Calculated properties

Crystal  Space group  Case  Method  Remark  Result
orthorhombic CsLaCdSe₃  Cmcm, No. 63  -  CAM-B3LYP  -  theoretical electronic band gap 5.87 eV
CdHgZn3Se5  R3m  -  DFT-LDA  -  theoretical E_g (direct) 0.176 eV
HgZn4As3  R-3m  -  PET-OMAD-S (machine-learned potential)  without LO-TO splitting  top zone-centre optical mode 209 1/cm
orthorhombic Pd₅Al  Cmmm, No. 65  -  r2SCAN meta-GGA  doubtful: the average over energy may be far from the value at the Fermi level itself, and can even change the other way  DOS within ~0.2 eV of E_F 0.819 states/eV per atom
tetragonal ScRuZn₅  P4/mmm, No. 123  -  HSE06 hybrid DFT  -  average volume per atom 17.1 Å³ per atom
cubic V₃Ni  Pm3̄n, No. 223  -  mBEEF  -  DOS within ~0.2 eV of E_F 1.364 states/eV per atom
tetragonal Au₃Mg  I4/mmm, No. 139  uniaxial [001] strain of -1%  HSE06 hybrid DFT  -  theoretical electronic band gap 0.00 eV
tetragonal Co₃Ni₄  I4/mmm, No. 139  +2.4% uniaxial deformation along [001], cell otherwise fixed  DFT (PBEsol)  -  DOS within ~0.2 eV of E_F 1.118 states/eV per atom; spin polarization around the Fermi energy -72.01 %; largest single-site spin moment (m_max) 1.686 μB; strain energy 5.695 meV/atom; tension-positive uniaxial stress 7.521 GPa
cubic Be₄FeGe  F4̄3m, No. 216  -  HSE06 hybrid DFT  doubtful: it includes the strain energy of another functional's geometry  ΔH_f 0.15 eV/atom
tetragonal Fe₄CoPd₃  P4/mmm, No. 123  -  DFT (PBEsol)  -  average volume per atom 12.7 Å³ per atom
hexagonal Ti₃Cu₄SiGe  P6̄, No. 174  -  OFR2  -  DOS within ~0.4 eV of E_F 0.523 states/eV per atom
IrRhZnGa  F-43m  -  PET-OMat-S (machine-learned potential)  -  bulk modulus 196 GPa
monoclinic Co₅B₂  C2/c, No. 15  -  r2SCAN meta-GGA  doubtful; without LO-TO splitting  top zone-centre optical mode 628 1/cm
orthorhombic SnHg₂STe₂  Imm2, No. 44  -  BLYP  -  DOS within ~0.2 eV of E_F 0.295 states/eV per atom
tetragonal MgGeAs₂  I4̄2d, No. 122  pressure: 1 GPa  GLLB-SC  -  electron effective mass m* 0.12 mₑ
LaCuZn2Si  Imm2  on the lattice of LaAuZn2Si  r2SCAN meta-GGA  -  DOS within ~0.2 eV of E_F 0.368 states/eV per atom
monoclinic CsK₂TlCl₄  P2/m, No. 10  +1.5% equibiaxial strain in (010)  r2SCAN meta-GGA  -  electron effective mass m* 0.72 mₑ
orthorhombic B₄PAsSb₂  Amm2, No. 38  pressure: 1 GPa  HSE06 hybrid DFT  -  average volume per atom 15.0 Å³ per atom
tetragonal ZnRhSi₂  P4/nmm, No. 129  +4.5% uniaxial deformation along [010], cell otherwise fixed  r2SCAN meta-GGA  -  DOS within ~0.2 eV of E_F 0.299 states/eV per atom; strain energy 16.32 meV/atom; tension-positive uniaxial stress 7.625 GPa
Li2MgY3S6  C2/m  +0.75% shear strain between [001] and [010]  HSE06 hybrid DFT  -  theoretical electronic band gap 0.00 eV
cubic Mo₃Mg  Pm3̄n, No. 223  with the lattice vectors of Mo₃Zn  PET-OMat-S (machine-learned potential)  -  longitudinal wave speed c_L in a polycrystal 5.554 km/s; polycrystalline transverse sound velocity 2.038 km/s; Debye characteristic temperature from elastic data 278.3 K
rhombohedral Pb₂SiC  R3m, No. 160  -  PET-OMAD-S (machine-learned potential)  -  ΔH_f 0.65 eV/atom
orthorhombic In₃Al₂B₃P₈  P222, No. 16  +2% equibiaxial strain in (010), other strain components zero  r2SCAN meta-GGA  -  theoretical E_g (direct) 0.875 eV
cubic TiOsFeAl  F4̄3m, No. 216  +2.4% equibiaxial strain in (001)  OFR2  -  net magnetization 0.22 μ_B/atom